Simulation summary

According to HSE06, the (010) surface of Cu2SiS3 (Fdd2) (5.5 Å film) has a nearest-neighbor distance averaged over all atoms of 2.150 Å, a z_max − z_min of the slab's atomic positions of 4.152 Å and a shortest interatomic contact of 2.065 Å.

At the PBEsol level, the PtCo4Ir(11-20) surface (#164) (7.8-Å-thick slab) shows a nearest-neighbor distance averaged over all atoms of 2.395 Å, a z_max − z_min of the slab's atomic positions of 6.697 Å and a shortest interatomic contact of 2.299 Å.

At the r2SCAN level, the InPd2(010) surface (#62) (4.2-Å-thick slab) (remark: doubtful: the cells may differ in a second way, such as a distortion that only some of them made, so their differences needn't come from the stated change) shows a nearest-neighbor distance averaged over all atoms of 2.706 Å, a z_max − z_min of the slab's atomic positions of 2.519 Å and a shortest interatomic contact of 2.676 Å.

According to r2SCAN, the (11-20) surface of Ba2AuN (R3m) (7.9 Å film) has a nearest-neighbor distance averaged over all atoms of 2.621 Å, a z_max − z_min of the slab's atomic positions of 6.571 Å and a shortest interatomic contact of 2.502 Å.

According to r2SCAN, the Au3Hf2(100) surface (#129) (3.5-Å-thick slab) has a nearest-neighbor distance averaged over all atoms of 2.686 Å, a z_max − z_min of the slab's atomic positions of 3.456 Å and a shortest interatomic contact of 2.652 Å.

At the r2SCAN+D3(BJ) level, a 2D form of ZnSn2O3 (#31) (2 monolayers) shows a nearest-neighbor distance averaged over all atoms of 1.987 Å, a thickness between the outermost atoms of 9.120 Å and an average interlayer spacing of 4.626 Å.

At the r2SCAN level, the CoZr2Si(010) surface (#26) (5.3-Å-thick slab) shows a nearest-neighbor distance averaged over all atoms of 2.378 Å, a z_max − z_min of the slab's atomic positions of 3.604 Å and a shortest interatomic contact of 2.235 Å.

At the PBEsol level, a film with its surfaces parallel to the (100) planes of GaAuMg6 (t_film ≈ 7 Å, surface ∥ parent {110}_tet, Cd replacing the outermost Mg) shows a nearest-neighbor distance averaged over all atoms of 2.884 Å, a thickness between the outermost atoms of 5.378 Å and a minimum distance d_min from a substitution site to any atom in the rest of the slab of 2.907 Å.

According to r2SCAN, the (11-20) surface of WMoAl2N4 (P3m1) (4.5 Å film) has a nearest-neighbor distance averaged over all atoms of 1.888 Å, a z_max − z_min of the slab's atomic positions of 3.604 Å and a shortest interatomic contact of 1.781 Å.

At the HSE06 level, the Ga2STe2(100) surface (#44) (8.2-Å-thick slab) shows a nearest-neighbor distance averaged over all atoms of 2.358 Å, a z_max − z_min of the slab's atomic positions of 7.202 Å and a shortest interatomic contact of 2.207 Å.

According to r2SCAN, the InKSe(110) surface (#63) (11.8-Å-thick slab) has a nearest-neighbor distance averaged over all atoms of 2.818 Å, a z_max − z_min of the slab's atomic positions of 10.49 Å and a shortest interatomic contact of 2.524 Å.

According to r2SCAN, the NbGe(001) surface (#198) (12.7-Å-thick slab) has a nearest-neighbor distance averaged over all atoms of 2.639 Å, a z_max − z_min of the slab's atomic positions of 11.12 Å and a shortest interatomic contact of 2.614 Å.

At the PBEsol level, a (11-20) film of Sc2InS (about 9 Å thick (on the ordered crystal's own axes), with Se for the outermost S) shows a nearest-neighbor distance averaged over all atoms of 2.596 Å, a thickness between the outermost atoms of 7.858 Å and a minimum distance d_min from a substitution site to any atom in the rest of the slab of 2.605 Å.

According to r2SCAN, the AlIn4N2As3(11-20) surface (#160) (7.8-Å-thick slab) has a nearest-neighbor distance averaged over all atoms of 2.237 Å, a z_max − z_min of the slab's atomic positions of 7.126 Å and a shortest interatomic contact of 1.790 Å.

According to HSE06+D3, a 2D form of SnTeS4 (#12) (5 monolayers) has a nearest-neighbor distance averaged over all atoms of 2.579 Å.

At the r2SCAN level, the Mo2TaTi(110) surface (#99) (4.4-Å-thick slab) shows a nearest-neighbor distance averaged over all atoms of 2.534 Å, a z_max − z_min of the slab's atomic positions of 2.042 Å and a shortest interatomic contact of 2.502 Å.

At the PBEsol level, the (110) surface of PbSn2SSe2 (I4/mmm) (14.8 Å film) shows a nearest-neighbor distance averaged over all atoms of 2.821 Å, a z_max − z_min of the slab's atomic positions of 11.70 Å and a shortest interatomic contact of 2.775 Å.

At the PBEsol level, the NiVSi(100) surface (#62) (8.9-Å-thick slab) shows a nearest-neighbor distance averaged over all atoms of 2.313 Å, a z_max − z_min of the slab's atomic positions of 8.586 Å and a shortest interatomic contact of 2.216 Å.

At the r2SCAN level, the CoIrSc2(110) surface (#225) (4.4-Å-thick slab) shows a nearest-neighbor distance averaged over all atoms of 2.599 Å, a z_max − z_min of the slab's atomic positions of 2.387 Å and a shortest interatomic contact of 2.596 Å.

At the r2SCAN level, the (100) surface of Pd8Al2Sb (C2/m) (13.2 Å film) shows a nearest-neighbor distance averaged over all atoms of 2.529 Å, a z_max − z_min of the slab's atomic positions of 11.71 Å and a shortest interatomic contact of 2.472 Å.

At the PBEsol level, the Au2CaBaAs2(11-20) surface (#164) (4.5-Å-thick slab) shows a nearest-neighbor distance averaged over all atoms of 2.676 Å, a z_max − z_min of the slab's atomic positions of 2.420 Å and a shortest interatomic contact of 2.505 Å.

According to r2SCAN, the Cu2CaSi(10-10) surface (#166) (3.5-Å-thick slab) has a nearest-neighbor distance averaged over all atoms of 2.411 Å, a z_max − z_min of the slab's atomic positions of 3.910 Å and a shortest interatomic contact of 2.184 Å.

According to HSE06, the (11-20) surface of SrNiTeO6 (P312) (10.0 Å film) has a nearest-neighbor distance averaged over all atoms of 1.896 Å, a z_max − z_min of the slab's atomic positions of 9.636 Å and a shortest interatomic contact of 1.691 Å.

At the PBEsol level, a film with its surfaces parallel to the (100) planes of PtCo2Mo (ca. 7 Å thick, outermost cobalt exchanged for iridium) shows a nearest-neighbor distance averaged over all atoms of 2.532 Å, a thickness between the outermost atoms of 5.625 Å and a minimum distance d_min from a substitution site to any atom in the rest of the slab of 2.508 Å.